With VASP (PBEsol), we obtain for niobium-doped WSe2 with a dopant concentration of 10^17.6 cm⁻³, grown at 1100 °C and anion share 0.6 a log10 of the hole concentration in cm⁻³ of 17.45, an acceptor depth of 0.0789 eV, a log10 of the solubility limit in cm⁻³ of 21.23 and a thermodynamic supersaturation of -1.59 eV. With our DFT code (r2SCAN), we obtain for SnO doped to 10^18.85 cm⁻³ with sodium, grown at 450 °C in 10^−2.5 bar of hydrogen with the anion chemical potential a fraction 1 of the way from the anion-poor to the anion-rich limit, and subsequently annealed at 275 °C (remark: hydrogen from H2 or its compound with the anion, whichever gives it the lower chemical potential) a log10 of the hole concentration in cm⁻³ of 19.38 and a thermodynamic supersaturation of -0.164 eV.